Simulation summary

compound & space group & method & photon energy hν at the 1 per micron onset of direct absorption [eV] & calculated E$_{onset}$ − E$_{g}$ [eV] & photon energy hν at the 10 per micron onset of direct absorption [eV] & direct-transition absorption coefficient α(589 nm) [per μm] & ideal solar conversion efficiency of a 0.5 micron thick PV cell without phonon-assisted absorption [%] \\
\hline
BaEuI$_{2}$F$_{2}$ & #99 & r²SCAN+rVV10 shifted to the HSE06 gap & 3.73 & 0.35 & 4.77 & 0.00 & 0.8 \\
Co$_{3}$(SeO$_{3}$)$_{3}$·H$_{2}$O & #2 & r²SCAN+U shifted to the HSE06 gap & 4.56 & 0.25 & 5.54 & 0.00 & 0.0 \\
C$_{24}$H$_{26}$N$_{6}$O$_{4}$ & #2 & r²SCAN+rVV10 shifted to the HSE06 gap & 4.06 & 0.04 & 4.08 & 0.00 & 0.0 \\
K$_{2}$Cd$_{2}$Ge$_{2}$O$_{7}$ & #162 & r²SCAN shifted to the HSE06 gap & 4.40 & 0.73 & 5.00 & 0.00 & 0.0 \\
Li$_{2}$CuTaS$_{4}$ & #31 & r²SCAN shifted to the HSE06 gap & 2.85 & 0.09 & 2.92 & 0.00 & 6.3 \\
C$_{12}$H$_{10}$CdN$_{2}$O$_{8}$ & #13 & r²SCAN+rVV10 shifted to the HSE06 gap & 3.66 & 0.13 & 3.80 & 0.00 & 0.8 \\
K$_{2}$LiSbBr$_{6}$ & #148 & r²SCAN+rVV10 shifted to the HSE06 gap & 3.56 & 0.20 & 3.69 & 0.00 & 0.9 \\
Bi$_{3}$ScO$_{6}$ & #14 & r²SCAN shifted to the HSE06 gap & 3.63 & 0.30 & 4.02 & 0.00 & 0.8 \\